First-principles data

We ran r2SCAN on HSE06 geometries on Al on Mg's site next to Sc on Mg's site in MgO (Fm-3m) (charge +1, spin 1/2, about C2v symmetry, nucleus: Mg with 6 O at 2.08 to 2.35 Å, 2.99 Å from the atom with the most spin, mean of 2 alike) (remark: the isotropic part lacks core polarization) and found that its ²⁵Mg isotropic hyperfine coupling constant is -5.73 MHz and its ²⁵Mg axial hyperfine parameter b (A∥ = a + 2b) is -0.46 MHz.
We ran HSE06 on C on Al's site next to Mg on Al's site in α-Al2O3 (R-3c) (charge +3, spin 3/2, about C1 symmetry, nucleus: Mg with 6 O at 1.94 to 2.11 Å, part of the defect, 3.57 Å from the atom with the most spin) (remark: the ground state is unsure; the isotropic part lacks core polarization) and found that its ²⁵Mg isotropic hyperfine coupling constant is 0.01 MHz and its ²⁵Mg axial hyperfine parameter b (A∥ = a + 2b) is -0.05 MHz.